Simulation summary

Compound  Symmetry  Method  Atomic volume [Å³ per atom]
Sr$_2$NiF$_7$  #14  r2SCAN+U  13.4
MnV$_3$(PO$_4$)$_4$  #6  r2SCAN+U  11.6
Sc$_2$Ga$_5$Al  #55  DFT-r2SCAN  16.9
MoNi$_3$Rh$_3$  #176  DFT-r2SCAN  12.7
Sr$_3$AgAu$_3$  #12  DFT-r2SCAN  27.8
Ca$_3$PtCu$_3$  #12  DFT-r2SCAN  21.6
LaNiSiH  P4/nmm  DFT-r2SCAN  16.1
Rb$_3$NaBr$_4$  #65  r2SCAN+rVV10  36.6
EuPaP$_2$  #166  DFT-r2SCAN  24.1
LaCoRu2B2  Cmmm  DFT-r2SCAN  12.9
Ba2AgAl  P21/m  DFT-r2SCAN  37.0
PuCl4  Cmmm  r2SCAN+rVV10  28.5